As2 Ga3 P1 (P3m1) by LDA → lattice constant a 3.915 Å, lattice constant c 19.18 Å
GeSi5N8 (Pm) by PBEsol → lattice constant a 7.678 Å, lattice constant b 2.938 Å, lattice constant c 7.701 Å
P1 S11 Se4 W8 (P3m1) by PBE+D3(BJ) → lattice constant a 6.392 Å, lattice constant c 12.11 Å
Pb2NbTiO6 (P4/mmm), Ta substituting for Ti, 1 in 4 by LDA → lattice constant a 3.965 Å, lattice constant c 7.915 Å, mean distance from the doped site to its 6 nearest neighbours 1.976 Å, change in volume per atom 1.127 %
laitakarite (Bi$_4$Se$_3$), Pb incorporated on the Bi sublattice (Pb$_\text{Bi}$) (next to 6 Se), 6.25% Pb-doped by rev-vdW-DF2 → lattice constant a 4.276 Å, lattice constant c 40.70 Å, mean distance from the doped site to its 6 nearest neighbours 3.073 Å, change in volume per atom 0.016 %
In3Ga2AlN6 (Cm) by PBE → lattice constant a 12.43 Å, lattice constant b 3.370 Å, lattice constant c 8.067 Å
rock-salt PbTe by PBE → lattice constant a 6.560 Å [expt.: a = 6.46 Å (single crystal, 300 K)]
ordered Sn$_{0.4}$Si$_{0.6}$ (C2/m), Sb incorporated on the Sn sublattice (Sb$_\text{Sn}$) (next to 1 Si and 3 Sn), 1/12 substitution by PBEsol → lattice constant a 7.160 Å, lattice constant b 4.133 Å, lattice constant c 17.27 Å, mean distance from the doped site to its 4 nearest neighbours 2.717 Å, change in volume per atom 0.112 %